Simulation summary

Crystal; Symmetry; System; Functional; Remark; Result
Cu2CrS4; P-42m; sheet, 2 layers; r2SCAN+rVV10; -; valence band maximum below the vacuum level 5.58 eV
LaPt2PdSi2 (11-20) surface; P-3m1; 10.5 Å film; SG4; doubtful: it includes the strain energy of another functional's geometry; surface formation energy 1.65 J/m2
TiMoNi2Al4; Pmm2; -; optB88-vdW; -; average DOS within approximately ±0.4 eV of the Fermi level 0.679 states/eV per atom
LiCo6Ge6 (10-11) surface; P6/mmm; 11.2 Å film; DFT-PBEsol; -; average DOS within approximately ±0.2 eV of the Fermi level 0.698 states/eV per atom
stannite copper cadmium tin selenide; -; Cu-site Mn (Mn_{Cu}), 1 in 10; DFT-r2SCAN; doubtful: the moment doesn't fit the electron count, so bands are partly filled on this k-mesh; "net spin magnetic moment per cell 4.38 Bohr magnetons; maximum site-projected spin moment 4.371 Bohr magnetons"
Ti2Pt12ZnGa; I4/mmm; -; SevenNet-l3i5 (machine-learned potential); -; mean atomic volume 15.4 Å^3/atom
Y3Ag8; C2/m; -; DFT-r2SCAN; -; formation enthalpy -0.22 eV per atom
MnRhSb; F-43m; (110) surface, 10.6 Å film; DFT-r2SCAN; -; surface formation energy 1.22 J/m2
Zr2Ni2GaSb; I-42d; -; SevenNet-l3i5 (machine-learned potential); -; formation enthalpy -0.68 eV per atom
PdNi4; -; (110) film, about 9 Å thick ({100} on the underlying cubic axes), with Fe for the outermost Pd; DFT (LDA); -; workfunction 4.79 eV
LaHfAu2Ga2 (11-20) surface; P-6m2; 8.9 Å film; MACE-MPA-0 (machine-learned potential); -; surface formation energy 1.17 J/m2
LuCuO2; R-3m; (11-20) surface, 5.1 Å film; AM05; -; valence band maximum below the vacuum level 3.51 eV
ZrNb2WN4; P3m1; (11-20) surface, 4.5 Å film; DFT-HSE06; -; average DOS within approximately ±0.2 eV of the Fermi level 0.411 states/eV per atom
AuAlS2; Ibam; Al-site Hg (Hg_{Al}), 1 in 8; r2SCAN+D3(BJ); -; "calculated largest eigenvalue gap in the neighborhood of the Fermi level 1.702 eV; calculated ε(lowest unoccupied) − ε(highest occupied) 0.000 eV"
ZrAuGa (110) surface; Pnma; 5.2 Å film; DFT-PBEsol; -; average DOS within approximately ±0.2 eV of the Fermi level 0.581 states/eV per atom
NbNiCuAl (110) surface; F-43m; 10.6 Å film; DFT-HSE06; -; average DOS within approximately ±0.2 eV of the Fermi level 0.264 states/eV per atom
Cd2HgS3; Cmc21; -; DFT-r2SCAN; -; "Hill shear modulus 16.11 GPa; E_VRH 44.34 GPa; ν_H 0.376; polycrystalline longitudinal elastic wave velocity v_l 3.793 km s⁻¹; v_t (polycrystal) 1.691 km s⁻¹; Debye temperature from elastic constants 192.7 K"
YScN2; Pmmm; neutral Sc-site vacancy (V_{Sc}) (site 2 of 2), 24-atom cell; DFT-r2SCAN; doubtful: the moment doesn't fit the electron count, so bands are partly filled on this k-mesh; "net spin magnetic moment per cell 2.75 Bohr magnetons; maximum site-projected spin moment 0.339 Bohr magnetons"
MgHfAs2; -; (11-20) film, about 8 Å thick (on the ordered crystal's own axes), with Bi for the outermost As; DFT-HSE06; -; calculated energy gap 0.00 eV
TaNbNi2Al4 (010) surface; Cm; 3.8 Å film; DFT-PBEsol; -; surface formation energy 1.75 J/m2
BaPtAl2 (11-20) surface; R3m; 10.9 Å film; DFT-r2SCAN; -; workfunction 2.97 eV
ScMn4Al8; C2/m; Al-site Tl (Tl_{Al}) (12-fold site), 1 in 16; DFT-HSE06; -; average DOS within approximately ±0.4 eV of the Fermi level 0.330 states/eV per atom
Ni2Sn3; P63/mmc; -; DFT-PBEsol; -; mean atomic volume 18.4 Å^3/atom
purple plague (AuAl2); Fm-3m; Mg substituting for Au, 1 in 8; DFT-r2SCAN; -; average DOS within approximately ±0.4 eV of the Fermi level 0.265 states/eV per atom
ZrTi2V2N5 (110) surface; I4/mmm; 4.2 Å film; PBEsol+DMFT; -; "largest long-lived d-shell local moment in the paramagnetic state 0.918 Bohr magnetons; max. instantaneous d moment 1.954 Bohr magnetons; mass enhancement m*/m 2.058"
K2NiF4-type Ba2ZrO4; -; Zr-site Ga (Ga_{Zr}), 1 in 5; PET-OMat-S+D3(BJ) (machine-learned potential); -; substitution energy 6.12 eV
Cs3H2F; Immm; (001) surface, 6.5 Å film; PET-MAD-S 1.6+D3(BJ) (machine-learned potential); -; surface formation energy 0.32 J/m2
Ti8Mn2Co3Rh3; I4/mmm; -; PET-OMat-S (machine-learned potential); -; formation enthalpy -0.53 eV per atom
TaMo5 (10-10) surface; P-3m1; 7.7 Å film; DFT-HSE06; -; average DOS within approximately ±0.2 eV of the Fermi level 0.621 states/eV per atom
Ti2Ir3Pt3; Pmmm; neutral Ir-on-Pt antisite defect (Ir_{Pt}) (next to 6 Ir, 2 Pt and 4 Ti), 32-atom cell, from the pure elements; DFT-r2SCAN; -; formation enthalpy 0.02 eV
Pd2CuAl3; P4/mmm; (101) surface, 8.6 Å film; DFT-HSE06; doubtful; workfunction 4.44 eV
Hf2Sn2PtSe10; Cm; sheet, 2 layers; rev-vdW-DF2; -; valence band maximum below the vacuum level 5.89 eV